Computed values

Formula  Space group  System  Theory  Remark  Result
IrGa2  Cmcm, #63  electrons  HSE06 with spin–orbit coupling  -  Seebeck coefficient α for a doping density of 1e+20/cm³ at 900 K 5 μV K⁻¹; Seebeck coefficient α for a doping density of 1e+21/cm³ at 900 K 7 μV K⁻¹
CdIn4Sb4Se  R3m, #160  holes  r²SCAN with spin–orbit coupling  The undoped crystal's own electrons and holes change the coefficient by 10 μV/K or more up to 10¹⁸ per cm³ at 300 K, up to 10¹⁹ at 600 K and up to 10²⁰ at 900 K, and the second set's often at heavier doping and lower temperature too. Those values, of which some even have their sign reversed, hang on the gap, and on giving electrons and holes the same relaxation time. r2SCAN can close a real gap. HSE06 gives these bands a gap of 0.09 eV  (PF/τ)_max (300 K, abs(S) ≥ 100 μV/K) 1.4 ×10¹⁰ W/(m K² s); (PF/τ)_max (600 K, abs(S) ≥ 100 μV/K) 3.1 ×10¹⁰ W/(m K² s); (PF/τ)_max (900 K, abs(S) ≥ 100 μV/K) 14 ×10¹⁰ W/(m K² s)
Sr4Zr3TiO12  P-1, #2  substitutional Nb on the Ti site (Nb_Ti), optimal growth conditions for forming the defect  r²SCAN with HSE06 band edges  further charges may be stable  formation energy (E_F = E_g/2) -1.75 eV
ScInS3  Cmc2_1, #36  -  r²SCAN with spin–orbit coupling  -  intrinsic carrier concentration n_i at T = 900 K 8.5e+14 per cm³